Simulation summary

crystal	symmetry	case	method	volume [Å³/atom]
MgGeO2	Cmc21, no. 36	+1.5% uniaxial deformation along [010]	rev-vdW-DF2	12.1